First-principles data

When Fe5Pt3 in Cmmm is calculated with r2SCAN, the density is 13.22 g/cm³, the energy above competing phases is 32 meV/atom, the cohesive energy is 5.29 eV/atom and the states at Fermi level is 0.55 per eV per atom.
When Ag2HgSiSe4 in I-42m is calculated with r2SCAN, the density is 6.11 g/cm³, the energy above competing phases is 15 meV/atom and the cohesive energy is 2.94 eV/atom.
When CaB6 in No. 221 is calculated with PBEsol, the density is 2.48 g/cm³, the energy above competing phases is -105 meV/atom and the states at Fermi level is 0.03 per eV per atom. Experimentally, it has a density of 2.49 g/cm³ (298 K).
When K2AuSb in No. 63 is calculated with r2SCAN, the density is 4.85 g/cm³, the energy above competing phases is -42 meV/atom and the cohesive energy is 2.54 eV/atom.
When Sc5SbTe4 in No. 166 is calculated with r2SCAN, the density is 5.55 g/cm³, the energy above competing phases is -2 meV/atom, the cohesive energy is 4.49 eV/atom and the states at Fermi level is 0.60 per eV per atom.
When α-V2O5 in Pmmn is calculated with r²SCAN+rVV10, the density is 3.50 g/cm³, the energy above competing phases is 13 meV/atom and the cohesive energy is 5.94 eV/atom. In experiments on it, the density is 3.4 g/cm³ (α) and the cohesive energy is 5.56 eV per atom.
We ran r2SCAN on La2MoN3 in No. 12 and found that its density is 7.22 g/cm³, its cohesive energy is 5.91 eV/atom and its states at Fermi level is 0.372 per eV per atom.
We ran r2SCAN on CuTaO3 in No. 167 and found that its density is 8.83 g/cm³ and its cohesive energy is 6.28 eV/atom.
We ran r2SCAN on HfSbH in No. 187 and found that its density is 10.45 g/cm³, its energy above competing phases is -82 meV/atom and its cohesive energy is 4.34 eV/atom.
We ran r²SCANh on Cr11Si24As in F222 and found that its density is 5.17 g/cm³ and its energy above competing phases is 216 meV/atom.
We ran r2SCAN on EuInN in No. 63 and found that its density is 8.15 g/cm³, its energy above competing phases is 23 meV/atom, its cohesive energy is 3.88 eV/atom and its states at Fermi level is 0.22 per eV per atom.
We ran r2SCAN on CaHf3N4 in No. 166 and found that its density is 10.72 g/cm³, its energy above competing phases is 12 meV/atom, its cohesive energy is 6.90 eV/atom and its states at Fermi level is 0.19 per eV per atom.
When coloradoite (HgTe) (NM calculation) is calculated with r²SCAN+rVV10, the density is 7.83 g/cm³, the cohesive energy is 1.76 eV/atom and the states at Fermi level is 0.005 per eV per atom. Measurements on HgTe (F-43m) find a density of 8.079 g/cm³ (single crystal, 290 K) and a cohesive energy of 1.65 eV per atom.
We ran r2SCAN on LiBa4Mo2N7 in No. 13 and found that its density is 5.46 g/cm³, its energy above competing phases is -37 meV/atom and its cohesive energy is 4.93 eV/atom.
When CuBS2 in No. 122 is calculated with PBEsol, the density is 4.18 g/cm³ and the energy above competing phases is -25 meV/atom.
We ran r²SCAN+rVV10 on VS3 in No. 11 and found that its density is 3.43 g/cm³, its energy above competing phases is 23 meV/atom and its cohesive energy is 4.33 eV/atom.
We ran r2SCAN on AuSbO3 in No. 12 and found that its density is 7.87 g/cm³, its cohesive energy is 3.87 eV/atom and its states at Fermi level is 0.03 per eV per atom.
When α-quartz-type GaAsO4 is calculated with r2SCAN, the density is 4.20 g/cm³, the energy above competing phases is -60 meV/atom and the cohesive energy is 4.50 eV/atom. When GaAsO4 (P3121) is measured, the density is 4.2 g/cm³ (hexagonal, calculated from X-ray cell).
When CuGa3(NO2)4(NO3)16 in No. 5 is calculated with r²SCAN+rVV10, the density is 2.48 g/cm³, the energy above competing phases is 3 meV/atom and the cohesive energy is 3.78 eV/atom.
When Bi3In3Se8 in R-3m is calculated with r²SCAN+rVV10, the density is 6.35 g/cm³, the energy above competing phases is 89 meV/atom, the cohesive energy is 3.12 eV/atom and the states at Fermi level is 0.21 per eV per atom.
We ran r2SCAN on AgIn2AsSe2 in No. 119 and found that its density is 5.59 g/cm³, its energy above competing phases is 10 meV/atom and its cohesive energy is 3.08 eV/atom.
When chalcopyrite CdSnAs2 in No. 122 is calculated with r²SCAN+rVV10, the density is 5.65 g/cm³, the energy above competing phases is -52 meV/atom and the cohesive energy is 2.91 eV/atom. Measurements on it find a density of 5.72 g/cm³ (chalcopyrite).
When LiNiBO3 in C2/c is calculated with r²SCAN+U, the density is 3.70 g/cm³ and the energy above competing phases is 57 meV/atom.
When K4CdAs2 in R-3m is calculated with r2SCAN, the density is 2.59 g/cm³, the energy above competing phases is -50 meV/atom and the cohesive energy is 2.02 eV/atom.
When RbVO3 in No. 57 is calculated with r2SCAN, the density is 3.55 g/cm³, the energy above competing phases is -19 meV/atom and the cohesive energy is 5.32 eV/atom.
We ran r2SCAN on CaCu in No. 63 and found that its density is 3.65 g/cm³, its energy above competing phases is -9 meV/atom, its cohesive energy is 3.10 eV/atom and its states at Fermi level is 0.53 per eV per atom. Experiment gives CaCu (α, Pnma) a density of 3.52 g/cm³ (X-ray diffraction).
When Ag2BeSnTe4 in No. 82 is calculated with r2SCAN, the density is 5.84 g/cm³, the energy above competing phases is -4 meV/atom and the cohesive energy is 2.98 eV/atom.
When ZrGe in No. 198 is calculated with r2SCAN, the density is 6.92 g/cm³, the energy above competing phases is 319 meV/atom, the cohesive energy is 5.34 eV/atom and the states at Fermi level is 0.76 per eV per atom.
We ran r2SCAN on Ra4Ti3O10 in No. 42 and found that its density is 7.84 g/cm³, its energy above competing phases is 20 meV/atom and its cohesive energy is 6.06 eV/atom.
When 2H-CdI2 is calculated with r²SCAN+rVV10, the density is 5.62 g/cm³, the energy above competing phases is -80 meV/atom and the cohesive energy is 2.09 eV/atom. In the lab, CdI2 (P-3m1) shows a density of 5.67 g/cm³ (α (C6)) and a cohesive energy of 126 kcal/mol, or 1.821 eV per atom (CdI2 type).
We ran r²SCAN+rVV10 on CsAlSe2 in No. 15 and found that its density is 4.21 g/cm³, its energy above competing phases is -100 meV/atom and its cohesive energy is 3.87 eV/atom.
When La3Al4Si6 in No. 164 is calculated with r2SCAN, the density is 4.07 g/cm³, the energy above competing phases is 1 meV/atom, the cohesive energy is 4.69 eV/atom and the states at Fermi level is 0.34 per eV per atom.